At the r²SCAN level, ordered Ga0.5Al0.5N [No. 156] shows a lightest principal electron mass of 0.25 m_e, a maximum directional electron effective mass of 0.25 m_e, a DOS effective mass of electrons mde of 0.25 m_e, an energy separation to the next conduction band at the CBM of 2.86 eV, a closest approach in energy of the next band to the lowest conduction band in the vicinity of the CBM of 2.77 eV and a hole effective mass in the lightest direction of 1.28 m_e. According to r²SCAN, sphalerite zinc(II) selenide has a lightest principal electron mass of 0.13 m_e, a maximum directional electron effective mass of 0.13 m_e, a DOS effective mass of electrons mde of 0.13 m_e, an energy separation to the next conduction band at the CBM of 4.45 eV, a closest approach in energy of the next band to the lowest conduction band in the vicinity of the CBM of 4.30 eV and a hole effective mass in the lightest direction of 0.65 m_e. As measured, it has an electron mass of 0.17 m_e (cubic) and a hole mass of 0.6 m_e (zincblende).